Computed values

ZnCd2F2Br4 [Pmmm] by PET-MAD-S 1.6 (machine-learned potential) => highest Gamma-point phonon wavenumber of the calculated cell 583.5 cm^-1, configurational energy (I4/mmm ordering taken as zero) -9.598 meV/atom
CuPt-ordered Ga2PAs [R3m] by PBE => formation energy -0.38 eV/atom
NiCu2 [Fm-3m] by RPBE (remark: without LO-TO splitting) => top zone-centre optical mode 272 cm^-1
MgZnO2 [R-3m], -1.5% uniaxial strain along [0001] by r2SCAN => wavenumber of the lowest-lying optical phonon at the Brillouin zone centre (negative if imaginary) 174.7 cm^-1, orientationally averaged electronic relative permittivity εr,∞ 3.699
Mn3Ni3SbP2 [P-6] by r2SCAN (remark: doubtful: it includes the strain energy of another functional's geometry) => formation energy -0.41 eV/atom
Al4PSb2As [Pmm2] by GW (G₀W₀@PBE) => theoretical minimum vertical band gap 1.269 eV
WMoCo6 [P-6m2], under uniaxial strain of +1% in the [11-20] direction by MACE-MPA-0 (machine-learned potential) => strain energy Es 1.344 meV/atom, uniaxial stress (+ tensile, − compressive) 3.680 GPa
MgZn7O8 [Cm] by PBEsol => theoretical minimum vertical band gap 0.924 eV